DFT results

Calculations on Ag substituting for Au in HfZr2PtAu2Al3 (space group Amm2) (12.5% Ag) with GGA-PBEsol yield a DOS within ~0.4 eV of E_F of 0.443 states/eV per atom.
Calculations on a Ti_Sc center in Al₃MoSc₄ (space group I4/mmm, no. 139) (12.5% Ti doping) with HSE03 (remark: doubtful: the average over energy may be far from the value at the Fermi level itself, and can even change the other way) yield a DOS within ~0.4 eV of E_F of 0.373 states/eV per atom.
Calculations on CoMn₂Ge (space group P4/mmm, no. 123) with r²SCAN yield a DOS within ~0.4 eV of E_F of 0.618 states/eV per atom, a spin polarization P close to the Fermi level of -27.49 % and a largest atomic spin magnetic moment of 2.862 Bohr magnetons.
With LAK, we obtain for Al₆Co₂Pt₂RhRu (space group I4mm, no. 107) a DOS within ~0.4 eV of E_F of 0.267 states/eV per atom, a spin polarization P close to the Fermi level of 20.23 % and a largest atomic spin magnetic moment of 0.965 Bohr magnetons.
Calculations on AgRh3Pt5 (space group Fmm2) with LDA (VWN) yield a DOS within ~0.4 eV of E_F of 1.609 states/eV per atom.
Calculations on Ti2Pt2SSe7 (space group P3m1) with r²SCAN+D3(BJ) yield a DOS within ~0.4 eV of E_F of 0.307 states/eV per atom.
With v2-sregTM, we obtain for Pb₂Fe₃Ge (space group P-6m2, no. 187) a DOS within ~0.4 eV of E_F of 0.620 states/eV per atom, a spin polarization P close to the Fermi level of -6.90 % and a largest atomic spin magnetic moment of 2.223 Bohr magnetons.
Calculations on Al₄Cu₅ (space group I4/mmm, no. 139) with GGA-PBEsol yield a DOS within ~0.4 eV of E_F of 0.315 states/eV per atom.
Calculations on NiPt₄Sr₂Si₃ (space group P-4m2, no. 115) with LDA yield a DOS within ~0.4 eV of E_F of 0.682 states/eV per atom.
Calculations on an As_Ti center (site 2 of 2) in D024 Pd₃Ti (space group P6₃/mmc, no. 194) (site fraction 1/12) with r²SCAN yield a DOS within ~0.4 eV of E_F of 0.387 states/eV per atom.
With GGA-PBEsol, we obtain for W₅Ti₃ (space group C2/m, no. 12) a DOS within ~0.4 eV of E_F of 0.966 states/eV per atom.
With r²SCAN, we obtain for FeTi₁₀Sb₅ (space group C2, no. 5) a DOS within ~0.4 eV of E_F of 0.859 states/eV per atom, a spin polarization P close to the Fermi level of 3.05 % and a largest atomic spin magnetic moment of 2.504 Bohr magnetons.